DFT results

amorphous In-Ga-Zn oxide (In:Ga:Zn = 2:1:2), H atom (neighbours Zn at 1.57 Å (which has 3 O), Zn at 1.74 Å (3 O); nearest O at 2.23 and 2.72 Å) at an O vacancy with one H 3.2 Å away (charge -1; as H on metal; the missing O was bonded to 1 In, 1 Ga and 2 Zn; the metals nearest to the vacant site are Ga at 1.5 Å, In at 1.9 Å, Zn at 2.2 Å, In at 3.0 Å and In at 3.6 Å) by DFT (r2SCAN) (remark: such values missed their lab check, which had only other elements; a learned potential made the glass; metals trap two of the electrons, and in HSE06 such forms are almost never as stable as charge +1) → C_Q (e²qQ/h) of ²H 0.066 MHz, quadrupolar asymmetry parameter η_Q 0.58
Ru(0001) surface with a 1/4 ML p(2×2) oxygen adlayer in hcp hollow sites, Cl atom (in CH3ClSi; bonded to Si, and to Ru of the surface) of reacted SiMeCl3 (split into CH3ClSi (on O and Ru) and 2 × Cl (on Ru)), coverage = 0.99/nm2 by r2SCAN+rVV10 (remark: other products may be lower) → length of the Cl–Si bond 2.24 Å, Cl(adsorbate)-Ru(surface) bond distance 2.53 Å, height h above the top non-H atom of the adsorbate-free slab 1.3 Å